DFT results

- the reactant complex of the gas-phase protolysis In(OH)2F + H2O → In(OH)3 + HF, singlet: ωB97X-D3(BJ) entropy change from the isolated reactants at 298 K and 1 bar -123.1 J/(mol K), sum of Hirshfeld charges on the atoms of the first reactant -0.20 e
- product complex of the gas-phase ligand exchange Sc(MeCp)3 + AlCl3 → Sc(MeCp)2Cl + Al(MeCp)Cl2, total electron spin 0: ωB97X-D3(BJ) entropy change from the isolated reactants at 298 K and 1 bar -189.1 J/(mol K), internuclear distance R(Sc–Cl) of the additional bond between the two reactant fragments 2.57 angstrom, Mayer bond order of the extra scandium–chlorine bond connecting the two reactant fragments 0.54, sum of Hirshfeld charges on the atoms of the first reactant 0.12 e
- product complex of the gas-phase protolysis Mo(N(CH3)2)4 + CH3CH(CH3)OH → Mo(CH3CH(CH3)O)(N(CH3)2)3 + HN(CH3)2, total electron spin 0: ωB97X-D3(BJ) entropy change from the isolated reactants at 298 K and 1 bar -185.6 J/(mol K), sum of Hirshfeld charges on the atoms of the first reactant 0.13 e
- the product complex of the gas-phase ligand exchange HfI4 + GeH4 → HfHI3 + GeH3I, singlet: ωB97X-D3(BJ) entropy change from the isolated reactants at 298 K and 1 bar -117.1 J/(mol K), sum of Hirshfeld charges on the atoms of the first reactant -0.03 e
- the reactant complex of the gas-phase reaction Ru(cyclo[CHCHCHCHN])(EtCp) + SiH(OSiH3)3 → RuH(cyclo[CHCHCHCHN]) + Si(OSiH3)3(cyclo[C(CH2CH3)CHCHCHCH]), singlet; second reactant: a molecular model of a hydride; surface modeled: silica: ωB97X-D3(BJ) entropy change from the isolated reactants at 298 K and 1 bar -186.9 J/(mol K), sum of Hirshfeld charges on the atoms of the first reactant 0.12 e
- product complex of the gas-phase protolysis TaCp(CO)4 + CH3OH → Ta(CH3O)(CO)4 + CpH, total electron spin 0: ωB97X-D3(BJ) entropy change from the isolated reactants at 298 K and 1 bar -147.8 J/(mol K), sum of Hirshfeld charges on the atoms of the first reactant 0.13 e
- the reactant complex of the gas-phase protolysis WH(CH3O)Cp2 + CH3OH → W(CH3O)2Cp2 + H2, singlet: ωB97X-D3(BJ) entropy change from the isolated reactants at 298 K and 1 bar -146.7 J/(mol K), sum of Hirshfeld charges on the atoms of the first reactant 0.11 e
- the reactant complex of the gas-phase protolysis MoH3Cl + H2 → MoH4 + HCl, triplet: ωB97X-D3(BJ) entropy change from the isolated reactants at 298 K and 1 bar -99.8 J/(mol K), internuclear distance R(Mo–H) of the additional bond between the two reactant fragments 1.93 angstrom, Mayer bond order of the extra molybdenum–hydrogen bond connecting the two reactant fragments 0.28, sum of Hirshfeld charges on the atoms of the first reactant -0.08 e, spin density summed over the first reactant's atoms 1.93
- an intermediate of the gas-phase oxidative addition MoI4 + N2H4 → Mo(NH2)2I4, triplet, with both the old and the new bonds: ωB97X-D3(BJ) entropy change from the isolated reactants at 298 K and 1 bar -173.4 J/(mol K), sum of Hirshfeld charges on the atoms of the first reactant -0.44 e, spin density summed over the first reactant's atoms 1.97
- encounter complex for gas-phase conversion of ScHBr2 and SiH4 into ScH2Br and SiH3Br by ligand exchange, total electron spin 0: ωB97X-D3(BJ) entropy change from the isolated reactants at 298 K and 1 bar -127.8 J/(mol K), internuclear distance R(Sc–Si) of the additional bond between the two reactant fragments 2.91 angstrom, Mayer bond order of the extra scandium–silicon bond connecting the two reactant fragments 0.26, internuclear distance R(Sc–H) of the additional bond between the two reactant fragments 2.30 angstrom, Mayer bond order of the extra scandium–hydrogen bond connecting the two reactant fragments 0.14, sum of Hirshfeld charges on the atoms of the first reactant -0.23 e
- product complex of the gas-phase ligand exchange Cu(dmap)2 + Zn(C2H5)2 → Cu(C2H5)(dmap) + Zn(C2H5)(dmap), doublet; dmap: 1-dimethylamino-2-propoxide: ωB97X-D3(BJ) entropy change from the isolated reactants at 298 K and 1 bar -198.3 J/(mol K), internuclear distance R(O–Zn) of the additional bond between the two reactant fragments 2.02 angstrom, Mayer bond order of the extra oxygen–zinc bond connecting the two reactant fragments 0.43, internuclear distance R(N–Zn) of the additional bond between the two reactant fragments 2.15 angstrom, Mayer bond order of the extra nitrogen–zinc bond connecting the two reactant fragments 0.28, sum of Hirshfeld charges on the atoms of the first reactant 0.19 e